Q: What does DFT (r2SCAN) give for Y2Pt3Zn (space group P21/m, no. 11)?
A: The crystallographic density D_x is 11.75 g/cm3, the ΔE vs. competing phases is 42 meV per atom, the E_coh per atom is 5.57 eV per atom and the total density of states (TDOS) at E_F is 0.46 per eV per atom.

Task: estimate the r2SCAN+rVV10 result for CsBiS2 (space group P21/m, no. 11).
Answer: crystallographic density D_x 5.52 g/cm3, ΔE vs. competing phases 36 meV per atom and E_coh per atom 3.27 eV per atom